Computed values

According to PBEsol (partly with r2SCAN force constants) + T-matrix and Boltzmann transport, a Cr interstitial defect in wurtzite AlN (#186) (charge +3, 3 unpaired electrons, no free-carrier scattering, 1e20 defects/cm³, 300 K, relaxation-time approximation) (remark: the same calculation in r2SCAN missed its lab check on dopants that give free carriers; the defect's scattering is probably a little low; leaves out scattering by the defect's spin or reorientation) has a ν at 50% cumulative κ_L of 3.0 THz and a phonon MFP at 50% thermal conductivity accumulation of 430 nm.
According to PBEsol + Kubo-Greenwood, C randomly substituted for Ru in RuSi (#221) (6.1 per 100 lattice sites, or 12% of the Ru sites, atoms at rest, averaged over directions) (remark: the lattice partly rebuilt itself on relaxing) has an electrical resistivity in the T → 0 limit of 147 micro-ohm cm and a residual electrical resistivity normalized by defect concentration of 24 μΩ cm per % of sites.
At the PBEsol ΔSCF on r2SCAN+rVV10 geometries level, an N atom (in C3HCoNO4; bonded to H, O and Co, and to Si of the surface) of reacted Co(CO)3(NO) (turned into C3HCoNO4 (with H from the slab, on Si)) on OH/H-terminated Si(100)-(2×1) (one of each per dimer, all OH on the same side of the dimer row) (coverage 0.85 per nm²) (remark: its lab check passed, but had no case like this; the surface is metastable, as it has a lower form; other products may be lower; less sure, as electrons probably drifted into a level that the hole pulls down) shows a N 1s BE (vs. E_vac of the adsorbate-free surface, one-point calibration to experiment) of 404.63 eV.
At the HSE06 on r2SCAN geometries level, a Zn atom (bonded to 4 O; 3.82 Å from the defect) at interstitial H (charge -1; as a hydroxyl; nearest metals Zn at 2.2 Å, Zn at 2.3 Å, Zn at 2.4 Å, Zn at 2.4 Å and Zn at 2.5 Å) in a-In-Zn-O (cation ratio In:Zn = 1:5) (remark: such values missed their lab check; a learned potential made the glass; metals trap two of the electrons, and in HSE06 such forms are almost never as stable as charge +1; includes a lasting rearrangement of the glass) shows a nuclear quadrupole coupling constant C_Q of ⁶⁷Zn of 23.5 MHz.
According to r2SCAN ΔSCF on r2SCAN+rVV10 geometries, a C atom (bonded to H and 2 C; one of 5 alike) of intact adsorbed SiPh(OMe)3 on amorphous Al2O3 with 7.2 OH per nm² (coverage 0.45 per nm²) (remark: not checked against measurements; one small patch, and a learned potential made the glass; the surface is metastable, as it has a lower form) has a core-level C 1s binding-energy shift (relative to C bonded to H and 2 C in gaseous SiPh(OMe)3, a mean over 5 such atoms) of 0.07 eV, an initial-state part of the C 1s shift (relative to C bonded to H and 2 C in gaseous SiPh(OMe)3, a mean over 5 such atoms) of 0.68 eV and a final-state (screening) part of the C 1s shift (relative to C bonded to H and 2 C in gaseous SiPh(OMe)3, a mean over 5 such atoms) of -0.61 eV.
At the ωB97M-V//ωB97X-D3(BJ) level, the reactant complex of the gas-phase protolysis Rh(EtCp)(chd) + HCOOH → Rh(HCOO)(chd) + EtCpH (singlet; EtCpH: 1-ethylcyclopentadiene, chd: 1,3-cyclohexadiene) (remark: not checked against measurements) shows an enthalpy at 298 K with respect to the infinitely separated reactants of -30.6 kJ mol⁻¹.
According to r2SCAN molecular dynamics, a recoiling Al atom in AlAs (F-43m) (bonded to 4 As, 144-atom cell at 0 K, kicked along [1 1 0.17], 28° from pointing at a bonded neighbour, on a line that passes 0.5 Å from the Al atom 4.0 Å ahead, one trajectory after a recoil of 17.2 eV) has an instantaneous KE of the primary recoil (t = 4.09 fs) of 15.95 eV, an instantaneous KE of the primary recoil (t = 5.14 fs) of 15.14 eV, an instantaneous KE of the primary recoil (t = 7.34 fs) of 12.73 eV, an instantaneous KE of the primary recoil (t = 11.14 fs) of 8.23 eV, an instantaneous KE of the primary recoil (t = 17.21 fs) of 8.26 eV and an instantaneous KE of the primary recoil (t = 24.36 fs) of 8.58 eV.
According to r2SCAN + Kubo-Greenwood on PBEsol geometries, W randomly substituted for Ni in NiSi₂ (#225) (12.1 per 100 lattice sites, or 36% of the Ni sites, atoms at rest, averaged over directions) (remark: many defects may have changed form on relaxing; a cell changed shape, which a film might not allow; not fully relaxed) has an electrical resistivity in the T → 0 limit of 229 micro-ohm cm and a residual electrical resistivity normalized by defect concentration of 19 μΩ cm per % of sites.